DFT results

free-standing (001) slab of monoclinic (P21/c) Hf0.5Zr0.5O2 with 6 cation layers, Hf and Zr in alternate planes, 2×1 cell, bare, doped with 2 Nd for Hf and 1 O vacancy per 53 Å² cell, dopants in the middle layers by one-shot HSE06 on r2SCAN+rVV10 orbitals and geometries (remark: not checked against measurements) => neodymium dissolution energy (hexagonal Nd2O3 in, monoclinic HfO2 out) 0.367 eV per Nd
freestanding ZrO2 membrane with (101) faces and 6 cation layers, derived from the tetragonal P42/nmc polymorph, Miller indices based on a 3.6 × 3.6 × 5.2 Å unit cell, unpassivated, 2 Nd_Zr + 1 V_O per 45 Å² cell, Nd in the surface cation layer by LDA on r2SCAN+rVV10 geometries (remark: not checked against measurements) => neodymium dissolution energy (hexagonal Nd2O3 in, monoclinic ZrO2 out) -0.942 eV per Nd, ΔE_vac(doped) − ΔE_vac(undoped) with ΔE_vac taken as dopant-side face minus far face -0.28 eV
free-standing (101)-oriented anatase TiO2 film (I41/amd, 6 cation layers thick), p(2×1), clean surfaces, 2 Nd on Ti sites plus 1 O vacancy per 39 Å², dopants one cation layer below the surface by r2SCAN+rVV10 (remark: not checked against measurements; includes a move of the O vacancy to the surface) => solution energy (taking up hexagonal Nd2O3 and giving off rutile TiO2) 0.564 eV per Nd, ΔE_vac(doped) − ΔE_vac(undoped) with ΔE_vac taken as dopant-side face minus far face -0.25 eV